- [Co(C5H5N)(H2O)5]²⁺ complex in water, octahedral, quartet, ligand bound by 1 ring N; ligand, in any protonation state: pyridine: ωB97M-V/SMD//B3LYP-D4 with no outer waters Co-N(ring) bond order (Wiberg) 0.22, smallest Co–O(water) Wiberg bond index (WBI) 0.15, maximum Co–OH₂ Wiberg bond index 0.16
- hydroxylated (0001) surface of α-quartz SiO2 with 9.7 geminal Si-OH groups per nm², etch step (*O)2SiF2 + H2S(g) → (*O)SiF2(SH) + *OH (H2S breaking the Si-O back bond), supercell cross-section 1.44 nm²: HSE06-D3(BJ)//r²SCAN+rVV10 theoretical thin-slab bandgap (before the etch step, surface states included) 7.41 eV, vacuum-aligned HOMO level of the starting slab -9.11 eV, lowest unoccupied level of the slab relative to the vacuum level before reaction -1.70 eV, theoretical HOMO–LUMO gap of the thin slab at the transition state, including surface states 7.19 eV, theoretical Eg of the thin slab with adsorbed products, surface states included 6.59 eV
- stack of pseudomorphic GaP on Si(001), interface-2: HISS (remark: the same calculation in HSE06 missed its lab check) valence band offset (VBM of Si less that of GaP) 0.78 eV
- the reaction CH* + O* → OH* + C* on Pt(111): rev-vdW-DF2 (remark: this method missed its lab check) Ea relative to separately adsorbed reactants 1.98 eV
- O_N in the TiN(001)/a-Ta2O5/TiN(001) stack with 5.2 excess O per nm², 4.3 Å deep in the electrode from interface 1, site with 6 Ti nearest neighbours, areal density 8.6×10¹³ cm⁻²: LAK (remark: one site in one model; not checked against measurements) defect formation energy at the electrode Fermi level, referenced to O2 and N2 molecules -1.63 eV
- SiCl3OC(CH3)(CHC(CH3)(O)) adsorbed on Si-terminated CoSi2(111): rev-vdW-DF2 (remark: this method missed its lab check on binding energies; a lower, chelated state may have been missed) harmonic free energy of adsorption at 10 Pa and 200 °C 0.29 eV, harmonic free energy of adsorption at 10 Pa and 300 °C 0.61 eV, harmonic free energy of adsorption at 10 Pa and 400 °C 0.92 eV
- amorphous In-Zn oxide (In:Zn = 1:1), Zn atom (bonded to 4 O at 1.91 to 1.99 Å), defect-free, quenched sample 4: HSE06 on r²SCAN geometries (remark: such values missed their lab check; a learned potential made the glass; the sign means little, as η is near 1) C_Q(⁶⁷Zn) 11.1 MHz
- isolated system of one neutral sulfur atom and one neutral potassium atom, zero of energy at infinitely separated atoms, lowest electronic state obtained: scalar-relativistic ωB97M-V (remark: not checked against measurements) interaction energy at a separation of 1 Å 83.73 eV, interaction energy at a separation of 1.1 Å 53.47 eV, interaction energy at a separation of 1.2 Å 34.69 eV, interaction energy at a separation of 1.3 Å 23.06 eV, interaction energy at a separation of 1.4 Å 15.80 eV, interaction energy at a separation of 1.5 Å 10.91 eV
- reaction MoCl5* + Al* → MoCl4* + AlCl* on the Mo(110) surface: rev-vdW-DF2 (remark: this method missed its lab check; close to its periodic image, so may depend on the cell's size; only an estimate, as no saddle converged; further bonds break past the saddle) Ea relative to separately adsorbed reactants 0.34 eV
- diamond cubic Si, Mn substitutional, neutral defect with 3 unpaired electrons: GGA-PBEsol (remark: rough, as its electronic state depends on the k-points) d_Mn–Si (3 nearest Si) 2.36 Å, Mn–Si distance (4th nearest Si atom) 2.37 Å
- gas-phase dissociation BH(OiPr) → BH + OiPr: B2GP-PLYP-D3(BJ)//ωB97X-D3(BJ) (remark: not checked against measurements) ΔE_diss(0 K) 5.30 eV
- C1 W1 [P-6m2], vacancy-assisted Co migration, C sublattice, paired with V_C, rich limits at the elemental references or the onset of spontaneous vacancy formation, other compounds not considered: PBEsol on r²SCAN geometries (remark: the same calculation in r2SCAN missed its lab check; diffusion in real samples may be far faster) Ea for diffusion, equilibrium cv, W-rich 4.34 eV, Ea for diffusion, equilibrium cv, C-rich 4.84 eV
- an isolated pair of neutral Ca and Cs atoms, lowest electronic state found, relative to the separate atoms: scalar-relativistic CCSD(T) (remark: not checked against measurements) interaction energy at a separation of 1.5 Å 37.98 eV, interaction energy at a separation of 1.6 Å 28.02 eV, interaction energy at a separation of 2 Å 9.104 eV, interaction energy at a separation of 2.2 Å 5.588 eV, interaction energy at a separation of 2.4 Å 3.599 eV, interaction energy at a separation of 2.6 Å 2.458 eV
- hexagonal GaN, Be interstitial, in the lowest-lying minimum on its diffusion path: GGA-PBEsol (remark: a rival form or path lies close; not checked against measurements) relaxation volume in charge state +2 with the Fermi level at the valence band maximum 7.6 Å^3, V_rel (q = +2, EF = CBM) 18.8 Å^3
- O-site N dopant in a-InGaZnO4, parent site O, CN = 3: Zn (1.96 Å), In (2.03 Å), In (2.08 Å): HSE (remark: a learned potential made the glass; not checked against measurements, and a related check on crystals missed; one site in one model) (+1/−1) thermodynamic transition level above the valence band edge 1.59 eV
- conversion of adsorbed IrCl(CO)3 and adsorbed AlI2 into adsorbed Ir(CO)3 and adsorbed AlClI2 on Al/Ir-terminated IrAl(110): rev-vdW-DF2 (remark: this method puts whole depositions too far uphill) energy change of the surface reaction, each species adsorbed on its own -1.37 eV
- non-ferroelectric orthorhombic HfO2 with Pbcn symmetry, in-plane lattice fixed to the polar phase's (101) plane at +1% biaxial strain, most stable orientation of this phase: r²SCAN (remark: not checked against measurements) shortest axis of the pseudocubic unit cell 5.080 Å, intermediate pseudo-cubic cell parameter 5.134 Å, length of the longest pseudocubic cell edge 5.555 Å
- N/CoSi(100) adlayer system with atomic N on the mixed Co/Si termination, cell cross-section 1.17 nm^2: optB88-vdW//rev-vdW-DF2 (remark: not checked against measurements; lies above a mixture of thinner and denser layers in rev-vdW-DF2) E_f per adsorbate at 5.1 nm⁻² (average, referenced to N2(g)) 0.09 eV
- FeSi-type RuSi [P213], substitutional Sb impurity at the Si site: DD-RSH-CAM (remark: this charge state isn't settled) shortest Sb–Ru bond length, q = -1 2.50 Å, Sb displacement from the ideal lattice site, charge state -1 0.02 Å
- amorphous In-Ga oxide (In:Ga = 1:5), Ga atom (bonded to 4 O at 1.80 to 1.94 Å), defect-free, quenched sample 2: r²SCAN with semicore states (remark: such values missed their lab check; a learned potential made the glass) ⁷¹Ga quadrupolar coupling constant C_Q -24.9 MHz
- Zr [P63/mmc], O interstitial, minimum-energy position, CN = 6 (O–Zr), via dissociation of H2O into dissolved O and free H2: r²SCAN (remark: this method missed its lab check on heats of solution) dissolution energy neglecting zero-point vibrations -3.55 eV, solution energy E_sol including zero-point energy -3.78 eV
- Ru [P63/mmc], B interstitial at the 1/3⟨11-20⟩{1-100} edge dislocation, b = 1/3⟨11-20⟩, line direction [0001], slip plane (1-100), one defect per 8.5 Å of dislocation line: GGA-PBEsol shortest interatomic distance to B in the bulk crystal 2.01 Å, Löwdin atomic charge on B (bulk) -0.70 e
- gaseous WFCl3, name: trichlorofluorotungsten: ωB97M-V//ωB97X-D3(BJ) W 5d character of the vertically ionized orbital 63 %, Cl 3p character of the vertically ionized orbital 29 %, F 2p character of the vertically ionized orbital 4 %, root-mean-square (RMS) radius of the orbital from which the electron is removed in vertical ionization 1.7 Å
- the aqueous equilibrium [Ru(C2H3N3)(H2O)5]³⁺ ⇌ [Ru(C2H3N3)(OH)(H2O)4]²⁺ + H⁺, ligand, in any protonation state: 1,2,4-triazole: r²SCAN-D4/SMD//B3LYP-D4 with 12 explicit outer waters (remark: the same calculation in ωB97M-V/SMD missed its lab check; the method's mean absolute error on like measurements is 2.6 log units) acid dissociation exponent at 25 °C -4.3